First-principles data

Sr7CaRu4Ga4 [R3m] by r2SCAN+D3(BJ)-ATM (remark: doubtful: it includes the strain energy of another functional's geometry) => energy of mixing ΔE_mix (reference states: Sr₂RuGa and Ca₂RuGa, both in space group R3m) 0.910 meV per atom